optB88-vdW on rev-vdW-DF2 geometries gives an ordered monolayer of the phosphonic acid C10H6F17O3P (R-PO(OH)2 → RPO3* + H2, R = 1H,1H,2H,2H-perfluorodecyl) on bare Al(111) (2.42 molecules per nm², 1 per cell) (remark: not checked against measurements; a thicker slab binds a little more weakly) a reaction energy per molecule relative to the uncoated surface and gas-phase molecules (negative = favorable) of -4.47 eV.

binary-encounter-Bethe (BEB) theory on G0W0 levels//ωB97X-D3(BJ) predicts that gaseous VH(OEt)3 (name: triethoxohydridovanadium) (remark: not checked against measurements) has an electron-impact TICS at 70 eV of 27.2 Å², an electron-impact TICS at 100 eV of 27.0 Å², an electron-impact TICS at 200 eV of 22.1 Å², an electron-impact TICS at 500 eV of 13.3 Å² and an electron-impact TICS at 1000 eV of 8.12 Å².

optB88-vdW//rev-vdW-DF2 gives the reaction Si2H6* → SiH3SiH2* + H* on Si-terminated TaSi2(10-12) precovered with 7.9 CH3O per nm² (1.53 nm² cell) (remark: the same calculation in rev-vdW-DF2 missed its lab check on clean surfaces' barriers; the layer has a lower arrangement that the search missed; the surface itself rearranges; counts from the reactant's rearranged layer; the top may be too high, as its layer is in a higher form than the reactant's; the search may have missed a lower arrangement of the layer; may include a further rebuilding of the surface; the barrier may be far too high, as the top wasn't joined to the reactant; any barrier to entering the layer is left out; no saddle, as the path falls straight to the products) an apparent activation energy along the proposed path, relative to the reactant in the gas phase of 0.41 eV.

DFT-HSE06 gives the Os_Ti defect in rutile titanium dioxide [P4_2/mnm] (charge +2, spin 1, about C2h symmetry, nucleus: Ti with 6 O at 1.90 to 2.10 Å, 3.65 Å from the atom with the most spin, mean of 2 alike) an atomic spin population (Voronoi partitioning) of 0.010 electrons, a s contribution to the site's PAW-sphere spin magnetisation of 0.001 electrons, a N_p↑ − N_p↓ in the atom's PAW sphere of 0.001 electrons and an integrated d spin density inside the atomic PAW sphere of 0.008 electrons.

r2SCAN ΔSCF gives the nearest metal to an H on metal at an O vacancy holding two H (charge 0) in amorphous In-Zn oxide (In:Zn = 1:3) (remark: not checked against measurements; a learned potential made the glass; some sites include a lasting rearrangement of the glass) a Zn 2p BE shift vs. the defect-free film's Zn mean (average of 11 Zn sites) of 0.17 eV, a Zn 2p binding energy minus its mean value in the defect-free film (minimum over 11 Zn sites) of -0.27 eV, a XPS binding-energy shift of Zn 2p from the zinc average in the defect-free film (highest value among 11 sites where the probed atom is Zn) of 0.46 eV and a Zn 2p ΔBE spread (1σ over the 11 selected sites that are Zn) of 0.19 eV.

DFT-PBEsol predicts that a single nickel adatom at an A-type step, with its square microfacet, on Os(0001) (remark: the same calculation in r2SCAN+rVV10 missed its lab check on barriers) has an upper-terrace diffusion barrier (hopping) of 0.397 eV, an E_a for hopping along the step foot of 0.981 eV, a step-down diffusion barrier via the hopping mechanism, relative to the upper-edge site of 0.567 eV and a Schwoebel barrier for hopping over the step edge (descent saddle less terrace saddle) of 0.105 eV.

PBEsol ΔSCF on r2SCAN+rVV10 geometries gives a surface Zn atom (bonded to 2 F and O, and to N of the adsorbate; 0.2 Å below the adsorbate-free surface's top heavy atom) beside intact adsorbed aniline on fluorinated wurtzite ZnO(10-10) (F coverage 11.9 nm⁻²) (coverage 0.75 per nm²) (remark: its lab check passed, but had no case like this; the surface is metastable, as it has a lower form; a bond of the surface opens) a Zn 2p3/2 CLS relative to the substrate component of 0.73 eV.

HSE06 ΔSCF on r2SCAN+rVV10 geometries predicts that an O atom (bonded to O) of intact adsorbed O3 on fluorinated m-HfO2(-111) slab with 18.3 F atoms per nm² of surface (coverage 0.76 per nm²) (remark: not checked against measurements; the surface is metastable, as it has a lower form; less sure, as electrons probably drifted into a level that the hole pulls down) has a chemical shift ΔE_b of the oxygen 1s binding energy relative to oxygen bonded to oxygen in O3 vapour of -0.79 eV.